{"compound": "NaLiSnF6", "space_group": "P-31c", "method": "r²SCAN", "splitting of the top two valence bands [eV]": 0.00}
{"compound": "C5H5CoN5O3", "space_group": "P-1", "method": "r2SCAN+rVV10", "2p orbital population per N atom (occupied states)": 3.2, "occupied N 2p band center relative to the valence band maximum [eV]": -5.48, "1s orbital population per H atom (occupied states)": 0.5, "occupied H 1s band center relative to the valence band maximum [eV]": -7.57}
{"compound": "Cu2GeS3", "space_group": "P31m", "method": "r²SCAN", "average Bader volume of Cu [Å^3]": 13.5, "average Bader volume of Ge [Å^3]": 14.7, "average Bader volume of S [Å^3]": 23.1}
{"compound": "LiCrHfSe4", "space_group": "P2/m", "method": "HSE", "calculated band gap [eV]": 1.41}
{"compound": "HfFe2Al5", "space_group": "I4/mmm", "method": "r²SCAN", "nearest-neighbour Fe–Al distance [angstrom]": 2.55, "nearest-neighbour Hf–Al distance [angstrom]": 2.77}
{"compound": "Sc3RuRh2Si3", "space_group": "Amm2", "method": "r²SCAN", "interband ε_2 at 3 eV": 21, "interband ε_2 at 5 eV": 8.4}
{"compound": "SrIrGa", "space_group": "C2/m", "method": "r²SCAN", "⟨q_Bader⟩(Sr) [e]": 1.35, "⟨q_Bader⟩(Ir) [e]": -1.37, "⟨q_Bader⟩(Ga) [e]": 0.02}
{"compound": "C17H14CoN2O4", "space_group": "P-1", "method": "r2SCAN+rVV10", "CBM effective mass [m0]": 2.50}